DFT results

Within LDA + Kubo-Greenwood on PBEsol geometries, the amorphous phase of Cu65O35 (prepared by melt quenching, static atoms) (remark: the same calculation in r2SCAN missed its lab check on glasses; the true value may be far higher, owing to localization; a learned potential made the glass) is found to have a residual electrical resistivity of 602 micro-ohm cm. A Ga atom (neighbours O at 1.91, 1.95, 2.03 and 2.16 Å; nearest metal Ga at 2.86 Å; 2.02 Å from the defect) with the most spin in its sphere at an O vacancy (charge +1; the missing O was bonded to 2 Ga and 2 Zn; nearest metals Ga at 2.0 Å, Ga at 2.1 Å, Zn at 2.5 Å, Zn at 2.7 Å and Ga at 3.1 Å) in a-GaZnO (Ga:Zn = 5:1) was studied in HSE06 on r²SCAN geometries (remark: not checked against measurements; a learned potential made the glass; this method's Ga and In couplings were 30 to 70% too small in two measured radicals; the isotropic part lacks core polarization; this form is never the stable one in HSE06), where its A_iso(⁶⁹Ga) equals 4117 MHz, its smallest-magnitude ⁶⁹Ga A-tensor principal value equals 4065 MHz, its intermediate-magnitude ⁶⁹Ga A-tensor principal component equals 4070 MHz and its principal ⁶⁹Ga HFCC (largest in magnitude) equals 4215 MHz. Methoxo(methyl)bis(methylcyclopentadienyl)hafnium adsorbed on a full inhibitor layer of bis(dimethylamino)dimethylsilane (bound by SiMe2(NMe2)2 + H* → SiC4H12N* + C2H7N; 1.7 per nm²), less one molecule per cell, on a-HfO2 (6.7 OH/nm²) (in-plane cell area 1.19 nm²) was studied in rev-vdW-DF2//r²SCAN+rVV10 (remark: not checked against measurements; one patch of a glass that a learned potential made), where its molecular adsorption energy, E(surface + molecule) − E(surface) − E(molecule) equals -1.23 eV. Within vdW-DF2, the monatomic F adsorbate on a slab of Ru(0001) with H filling every fcc hollow (surface coverage 0.99 /nm²) (remark: at best metastable, as a reacted form is lower in r2SCAN+rVV10) is found to have a d_min(F_ads-Ru_surf) of 2.03 Å. Within r²SCAN+rVV10, wurtzite Al0.75Sc0.25N alloyed with In at 16.7% of the cation sites (zero external stress, random alloy modelled by one Al28Sc12In8N48 SQS) is found to have a mean Z* of Al normal to the c axis of 2.63 e, a mean transverse (Born) effective charge Z*_T of Al for displacement and polarization along c of 2.72 e, a mean Z* of In normal to the c axis of 2.72 e, a mean transverse (Born) effective charge Z*_T of In for displacement and polarization along c of 2.91 e, a mean Z* of Sc normal to the c axis of 2.99 e and a mean transverse (Born) effective charge Z*_T of Sc for displacement and polarization along c of 3.27 e. Within r2SCAN meta-GGA, slip by 1/3[-12-10] on (10-10) in GaN (space group P63mc) (between atomic planes 1.82 Å apart, under 2% tensile biaxial strain in the plane) is found to have a length of the slip vector, b of 3.247 Å. Within ωB97X-D3(BJ), the pre-reactive complex of the abstraction Al(CH3)2Cl + OH → Al(CH2)(CH3)Cl + H2O in the gas phase (multiplicity: doublet) is found to have a ΔS with respect to the free reactants at 298 K and 1 bar of -123.0 J/(mol K), an aluminum–oxygen interatomic distance for the additional bond joining the reactants of 1.71 Å, a Mayer bond order of the extra aluminum–oxygen bond connecting the two reactant fragments of 1.20, a net Hirshfeld charge on the first reactant moiety of 0.25 e and an α minus β electron population on the first reactant's atoms of 0.97. A surface Al atom (bonded to 4 O, and to F of the adsorbate; 2.4 Å below the adsorbate-free surface's top heavy atom) beside intact adsorbed HF on clean amorphous Al2O3 surface (at a coverage of 0.90/nm²) was studied in r²SCAN ΔSCF on r²SCAN+rVV10 geometries (remark: its lab check passed, but had no case like this; one small patch, and a learned potential made the glass; its calibration, in a metal, may not carry over; at best metastable, as a reacted form is lower), where its Al 2p3/2 XPS binding energy referred to the vacuum level of the surface before adsorption and calibrated to a single measured peak equals 80.59 eV. Intact adsorbed 1,2,4-triazole on bare Mo(110) (coverage 0.89 per nm²) was studied in r²SCAN on r²SCAN+rVV10 geometries, where its work function with the adsorbate present equals 4.05 eV. H hopping between interstitial positions in ZrC (space group Fm-3m) (over-barrier hopping only, P_H2 = 1 bar, extrapolated from the dilute limit, compound precipitation ignored) was studied in RPBE + harmonic transition-state theory on rescaled r²SCAN geometries and vibrations (remark: not checked against measurements), where its log10 P (permeability in atoms/m/s, T = 100 °C) equals 0.0, its log10 P (permeability in atoms/m/s, T = 400 °C) equals 8.4 and its log10 P (permeability in atoms/m/s, T = 800 °C) equals 12.3. Within LAK on r²SCAN geometries, an O atom (bonded to 2 In, 1 Ga and 1 Zn; 2.79 Å from the defect) at an O vacancy holding two H (charge +2; as one H on metal and a hydroxyl; the missing O was bonded to 4 In; nearest metals In at 2.1 Å, In at 2.3 Å, In at 2.6 Å, In at 2.6 Å and In at 3.3 Å) in amorphous In-Ga-Zn oxide (In:Ga:Zn = 4:2:3) (remark: such values missed their lab check; a learned potential made the glass; the sign means little, as η is near 1) is found to have a C_Q (e²qQ/h) of ¹⁷O of -2.66 MHz. The reaction Si2H6(g) → Si2H5* + H* (dissociative adsorption) at the two atoms of one dimer (bare Si and bare Si) on clean Si(001)-2×1, with one P atom just under the site (2.36 nm² cell) was studied in transition-state theory on HSE06-D3(BJ)//r²SCAN+rVV10 (remark: r2SCAN+rVV10 missed its lab check on barriers; its electronic state is in doubt), where its log10(rate/s⁻¹) per free site from the gas at 1 Torr, 400 °C equals 4.4, its log10(rate/s⁻¹) per free site from the gas at 1 Torr, 600 °C equals 4.0, its log10(rate/s⁻¹) per free site from the gas at 1 Torr, 800 °C equals 3.7, its log10(rate/s⁻¹) per free site from the gas at 1 Torr, 1000 °C equals 3.6, its log10 k (s⁻¹) for barrier crossing from the adsorbed state, 400 °C equals 9.4 and its log10 k (s⁻¹) for barrier crossing from the adsorbed state, 600 °C equals 10.2. SiH2Cl2 adsorbed on Si-terminated C54-TiSi2(111) was studied in detailed balance with unit sticking on optB88-vdW//rev-vdW-DF2 (remark: the same calculation in rev-vdW-DF2 missed its lab check on binding energies; some starts fell apart, so it may be short-lived), where its log10(k_d/s⁻¹) for desorption at 200 °C equals 12.0, its log10(k_d/s⁻¹) for desorption at 300 °C equals 12.7 and its log10(k_d/s⁻¹) for desorption at 400 °C equals 13.1. 2D SnS (monolayer, SnS prototype) (at -2% strain along the armchair axis with the other axis held, in a form with the cell's two metals shifted opposite ways, on the polar form's lattice) was studied in r²SCAN+rVV10 (remark: not checked against measurements), where its energy relative to the polar phase equals 56.60 meV per 4-atom cell. Within HSE06 on r²SCAN+rVV10 geometries, P21/c Hf0.5Zr0.5O2 co-doped with 6.25% Al and 6.25% Sc on the cation sublattice, charge-compensated by vacancies on 3.12% of O sites (zero external stress, random alloy modelled by one Hf14Zr14Al2Sc2O62 SQS) (remark: not checked against measurements; a more distorted form of the stress-free polar phase is lower) is found to have an offset of the highest occupied level from that of the polar Pca2_1 phase, aligned at the anions of -0.04 eV and a conduction band minimum relative to that of the polar Pca21 phase (aligned at the anions) of 0.12 eV. Within r²SCAN-D4//ωB97X-D3(BJ), SiH2Cl2 + CH3OH → SiH2ClOCH3 + HCl (gas-phase protonolysis) (remark: the same calculation in ωB97M-V missed its lab check on activation energies; part of the path wasn't followed, so the barrier may be higher) is found to have a Δ‡H at 298 K (singlet PES, referenced to separated reactants) of 27.6 kJ mol⁻¹. wurtzite Al0.75Sc0.25N alloyed with In at 12.5% of the cation sites (zero pressure, one Al30Sc12In6N48 SQS, single-domain state) was studied in DFT (PBEsol) (remark: the same calculation in r2SCAN+rVV10 missed its lab check), where its d33 equals 15.7 pm/V, its d31 equals -6.1 pm/V, its d15 equals -3.7 pm/V and its effective piezoelectric coefficient d33,f of a clamped film along c equals 9.12 pm/V. gaseous ZrCl3(OCH2CF3) (name: trichloro(2,2,2-trifluoroethoxo)zirconium) was studied in ωB97X-D3(BJ), where its Zr–Cl distance (center to ligand) equals 2.326 Å, its internuclear separation R(Zr–O) equals 1.888 Å, its Cl-Zr-Cl bond angle equals 110 deg, its smallest Cl–Zr–O bond angle equals 108 deg and its largest Cl–Zr–O bond angle equals 109 deg. aqueous Si–H oxidation of Si(OH)2F-H with H2O2 as the oxidant (multistep oxidation in 1 M etchant with 3 extra explicit solvent waters) was studied in LC-ωPBE-D3(BJ)/SMD//B3LYP-D4 (remark: this method missed its lab check), where its Gibbs free energy of the reactant complex relative to the separated reactants at 25 °C equals 19.0 kJ mol⁻¹, its Gibbs free energy of the first transition state (Si-O bond formation and 2 H transfers) relative to the separated reactants at 25 °C equals 68.0 kJ mol⁻¹, its G_rel of the intermediate (adduct, 25 °C, separated reactants as reference) equals 56.4 kJ mol⁻¹, its Gibbs energy of the second transition state relative to the separated reactants (H-O forms, Si-H breaks, O-O breaks and 2 H transfers, 25 °C) equals 120.6 kJ/mol and its ΔG(separated reactants → product complex) at 25 °C equals -434.3 kJ mol⁻¹. Within r²SCAN+rVV10, a single Rh adatom at a B-type step on Rh(111) with Al in every other edge site (remark: this method missed its lab check on metal adatoms; the adatom is metastable, as it's lower once it enters or rearranges the surface; the slab's magnetism may be an artefact; the added element's arrangement is assumed) is found to have an adsorption energy at the step foot, relative to the free atom (negative = bound) of -5.103 eV. Within r²SCAN+rVV10, acetone adsorbed on dried amorphous SiO2, with strained, exposed Si and 1.4 free OH per nm² (not dissociated, surface concentration 0.69E14 cm-2) (remark: one small patch, and a learned potential made the glass; the surface is metastable, as it has a lower form; at best metastable, as a reacted form is lower in r2SCAN+rVV10) is found to have a surface distortion energy of 0.98 eV, a deformation energy of the adsorbate of 0.12 eV, an interaction energy between the deformed adsorbate and the deformed surface of -2.53 eV and a nonlocal dispersion component of E_ads of -0.24 eV. Ce-doped tetragonal Hf0.5Zr0.5O2 (P42/nmc) with 25% of the cation sites substituted (zero external stress, random alloy modelled by one Hf12Zr12Ce8O64 SQS) was studied in DFT (PBEsol) (remark: the same calculation in r2SCAN+rVV10 missed its lab check), where its mean strain-clamped static permittivity, electronic plus ionic equals 54.5, its lowest principal static dielectric constant at constant strain equals 25.4, its median principal value of the static relative permittivity tensor, constant strain equals 61.0 and its maximum principal value of the clamped static dielectric tensor (constant strain) equals 77.2. Within r2SCAN meta-GGA, a Ga atom (neighbours O at 1.90, 1.93, 1.97, 2.00 and 2.13 Å; H at 1.78 Å; nearest metal Ga at 2.75 Å; 1.78 Å from the defect) at interstitial H (charge 0; as H on metal; nearest metals Ga at 1.8 Å, Ga at 2.5 Å, Zn at 2.7 Å, Zn at 3.1 Å and Zn at 3.3 Å) in In-Ga-Zn oxide (amorphous, 1:3:6 metal atomic ratio) (remark: a learned potential made the glass; this method's Ga and In couplings were 30 to 70% too small in two measured radicals; the isotropic part lacks core polarization; this form is never the stable one in HSE06) is found to have an A_iso(⁶⁹Ga) of -299 MHz, a smallest-magnitude ⁶⁹Ga A-tensor principal value of -268 MHz, an intermediate-magnitude ⁶⁹Ga A-tensor principal component of -313 MHz and a principal ⁶⁹Ga HFCC (largest in magnitude) of -318 MHz. Within r²SCAN+rVV10, the 180° domain wall on (10-10) in wurtzite Al0.667Yb0.333N (the zigzag inversion boundary IDB*, one random arrangement of 216 sites) is found to have an Al mean bond length (domain interior) of 1.924 Å, an Yb mean bond length (domain interior) of 2.207 Å, a d_mean(Al) at the domain wall of 1.917 Å and a d_mean(Yb) at the domain wall of 2.207 Å.